Simulation summary

CaPbSn₂O₆ in Amm2, substitutional Sc impurity at the Ca site, doped with 25% scandium
functional: r2SCAN
calculated largest energy gap near the Fermi level: 2.266 eV
calculated ε(lowest unoccupied) − ε(highest occupied): 0.000 eV

CdInPS in R3m, substitutional Cu impurity at the Cd site, 1/7 substitution
functional: vdW-DF3-opt1
calculated largest energy gap near the Fermi level: 0.521 eV
calculated ε(lowest unoccupied) − ε(highest occupied): 0.000 eV

In₅Al₂Sb₇ in P1
functional: HSE06
calculated largest energy gap near the Fermi level: 0.861 eV
calculated ε(lowest unoccupied) − ε(highest occupied): 0.861 eV

CdSnP₂ chalcopyrite, substitutional Lu impurity at the Sn site, 1/8 substitution
functional: AM05
calculated largest energy gap near the Fermi level: 0.688 eV
calculated ε(lowest unoccupied) − ε(highest occupied): 0.000 eV
measured: undoped CdSnP2 (I-42d): band gap 1.16 eV (300 K, reflectance spectra)